Crystal, Symmetry, System, Functional, Remark, Result
Sn₇CdO₈, #25, -, vdW-DF3-opt2, -, density of states N(E) averaged over approximately E_F ± 0.4 eV 0.112 states/eV per atom
GaAuNi₂ (001) surface, #51, 12.3 Å slab, r2SCAN, -, vacuum work function 4.86 eV
Cu₃Ni (112̄0) surface, #187, 5.0 Å slab, PBEsol, -, surface energy γ 2.16 J/m^2
Pt₂Zr₂Se₇Te, #156, "Sc on the Zr site (site 1 of 2), 1 out of 6", PET-OMAD-S (machine-learned potential), doubtful: it includes the strain energy of another functional's geometry, energy of substitution -0.27 eV
RbHSeO4, P1, "F substituting for O (site 5 of 12), 8.33% F", DD-PBE0, -, theoretical occupied-unoccupied gap 4.598 eV; total spin magnetic moment of the cell 1 μ_B; largest atomic spin magnetic moment 0.233 μ_B
V3W, Fm-3m, -, HISS, -, density of states N(E) averaged over approximately E_F ± 0.4 eV 1.117 states/eV per atom
ZrSnS4, C2/c, -, PET-OMat-S+D3(BJ) (machine-learned potential), -, formation enthalpy -1.05 eV per atom
Rh₂P₂SeS, #4, -, HSE06, -, strong-absorption edge at α = 10 × 10⁴ cm⁻¹ 2.547 eV; R at 589 nm 37.97 %; refractive index at a wavelength of 589 nm 4.211; k at 589 nm 0.001; refractive index at a wavelength of 193 nm 2.080; k at 193 nm 2.130
GaInAs₂, #146, "neutral In vacancy (site 2 of 2), 32-atom supercell, referenced to the pure elements", r2SCAN, -, formation enthalpy 2.45 eV
GaInTe₂, #164, "isolated sheet, number of layers: 3", HISS, doubtful, valence band maximum below the vacuum level 5.55 eV
FeLa, #166, -, PBEsol, -, density of states N(E) averaged over approximately E_F ± 0.4 eV 1.214 states/eV per atom; spin polarization near E_F -5.57 %; largest atomic spin magnetic moment 1.166 μ_B
ZnCdS₂ (100) surface, #31, 5.9 Å slab, HSE06, -, valence band maximum below the vacuum level 6.73 eV